Calculated properties

We ran rev-vdW-DF2 on an adlayer of atomic Si on Si-terminated PtSi(011) (axes b < a < c) (1.58 nm² cell) (remark: lies above a mixture of thinner and denser layers in rev-vdW-DF2) and found that its φ (coverage 2.5 nm⁻²) is 4.95 eV, its q_Bader per adsorbate (average, 2.5 nm⁻²) is 0.25 e, its φ (coverage 5.1 nm⁻²) is 4.71 eV and its q_Bader per adsorbate (average, 5.1 nm⁻²) is 0.27 e.

We ran ωB97M-V//PBE0-D3(BJ) on the gas-phase reaction Cu2I2 → 2 CuI (remark: not checked against measurements) and found that its ΔH_diss at 298 K is 223.0 kJ mol⁻¹.

When the reaction Si-N + HF → Si-F + H-N of one molecule with one Si-N bond in Si28B24N54C8H10 model of amorphous SiBCN with 8 at.% hydrogen (one typical 1.67 Å Si–N bond, bonded neighbours: 3 N and 1 C for the target Si, 3 Si for the outgoing N, whose back-bonds lie at 124° and 140° to the bond) is calculated with r²SCAN+rVV10 (remark: the glass is a bond-switching model; other bonds change too; this glass's gap and easiest reactions may be those of defects; the molecule falls apart with no barrier; the attacked bond doesn't fully break), the ΔE_ZPE for the reaction (starting from the free gas and the empty glass) is 0.14 eV.

We ran transition-state theory on rev-vdW-DF2//r²SCAN+rVV10 on the reaction Hf(NMe2)4 → C8H23HfN4* + H* (by C-H scission; Hf(NMe2)4 = tetrakis(dimethylamido)hafnium) at a full inhibitor layer of pyrrole (bound by pyrrole → C4H4N* + ½ H2; 4.7 per nm²), less one molecule per cell, on pristine W(110) (1.48 nm² periodic slab, gas held at 10 Pa) (remark: not checked against measurements; assumes that the H is carried off; with estimated vibrations) and found that its log10(net TOF / s⁻¹) at 150 °C, without competing reactions is -3.1, its log10(net TOF / s⁻¹) at 250 °C, without competing reactions is -3.8 and its log10(net TOF / s⁻¹) at 350 °C, without competing reactions is -4.3.

We ran r²SCAN+rVV10 on a slab model of the tetragonal ZrO2 (101) surface (P42/nmc, free-standing, 5 cation layers) (6 adsorbed H2O per face per 45 Å² surface unit cell, indices based on a 3.6 × 3.6 × 5.2 Å unit cell) (remark: this method missed its lab check) and found that its surface energy γ (mean of both faces, relative to the crystal and free H2O at 0 K) is -0.86 J m-2 and its adsorption energy per H2O relative to the bare film (negative if favorable) is -1.100 eV.

We ran PBEsol on Ta:HfO2, monoclinic P21/c, with Ta on 12.5% and compensating vacancies on 3.12% of the cation sites (cell and ions relaxed to zero stress, single Hf27Ta4O64 SQS cell) (remark: not checked against measurements) and found that its average ion-clamped dielectric constant ε∞ is 5.04.

We ran HSE06 ΔSCF on r²SCAN geometries on the Se(Si)-In(Si) complex in Si (charge +1, atom: Se with 3 Si at 2.45 Å and 1 In at 2.77 Å, part of the defect) (remark: such values missed their lab check, which had only other elements; one k-point can split like atoms by about 0.3 eV; less sure, as charge may have moved towards the hole) and found that its Se 3d BE shift referenced to the selenium-on-silicon defect with charge 0 is 0.81 eV.

We ran ωB97M-V/C-PCM//B3LYP-D4 with no outer waters on the reaction of [Pb(H2O)6]²⁺ with NO3⁻ in water to give [Pb(NO3)(H2O)4]⁺ and 2 H2O (ligand, in any protonation state: nitrate) (remark: the same calculation in ωB97M-V/SMD missed its lab check) and found that its log K for binding at 25 °C is 1.1.

We ran r2SCAN on the F-for-O substitution in amorphous In-Ga oxide with 3 In to every 1 Ga (at an O position whose bonds measured 1.81 and 1.99 Å to Ga and 2.10 Å to In before the defect was introduced) (remark: a learned potential made the glass; not checked against measurements; one site in one model; in a larger cell the conduction band may take its electrons; includes a lasting rearrangement of the glass) and found that its (+1/−1) defect level below the bottom of the conduction band is -1.14 eV.

When a surface Zn atom (bonded to 3 O, and to O of the adsorbate; 0.9 Å below the adsorbate-free surface's top heavy atom) beside the adsorbed product of the step O-AlMeCl* + H2O → O-AlCl(OH)* + CH4 (earlier: AlMe2Cl monomer binds at O-H and loses Me as CH4) on amorphous InGaZnO4 with 6.9 OH groups/nm² (at a coverage of 0.86/nm²) is calculated with HSE06 ΔSCF on r²SCAN+rVV10 geometries (remark: its lab check passed, but had no case like this; one small patch, and a learned potential made the glass; the surface is metastable, as it has a lower form; its calibration, in a metal, may not carry over; the product may have lower forms), the Zn 2p3/2 XPS peak position on a binding-energy scale zeroed at the adsorbate-free surface's vacuum level and calibrated with one measured line is 1026.65 eV.

We ran DD-RSH-CAM on the B(Ge) defect in rutile GeO2 (remark: this method missed its lab check on levels) and found that its zero-phonon line energy E_ZPL for capture of an electron by the defect with charge 0 is 3.04 eV, its lattice relaxation energy for electron capture by the 0 charge state is 1.50 eV, its average phonon energy for electron capture in charge state 0 is 62 meV, its lower-bound estimate of the Huang–Rhys parameter S for electron trapping in charge state 0 is 24.0, its classical barrier for nonradiative electron capture in the 0 charge state is 0.40 eV and its luminescence peak if a centre of charge 0 captures an electron radiatively is 1.54 eV.

When 3C-SiC (space group F-43m) doped with 1.5×10²¹ cm⁻³ Sb occupying 3.12% of the C sites (periodic neutral impurities, r2SCAN lattice of the undoped host, spin-orbit coupling neglected) is calculated with r2SCAN (remark: not checked against measurements), the doping-induced valence band edge shift (aligned at the host cores) is 0.402 eV, the VBM spectral weight is 54 %, the Sb contribution to the valence band maximum is 26 %, the energy shift of the bottom of the conduction band on doping, with the cores of the host atoms lined up is -0.117 eV, the spectral weight retained by the conduction band edge is 97 % and the Sb-projected weight of the conduction-band edge is 4.5 %.